First-principles data

oxygen vacancy with 2 adjacent Hf replaced by 2 Al near the interface between amorphous HfO₂ and amorphous In₂O₃, 0.0 Å into the a-HfO₂ from interface 1 / HSE06 (remark: one site in one model; shallow levels aren't counted; the defect moves or rebonds away from this site; a nearby site is lower; a lower state of another sort isn't counted) / stable charge with the Fermi level at the VBM of amorphous In2O3: 2 e / stable charge with the Fermi level at the CBM of amorphous In2O3: 0.00 e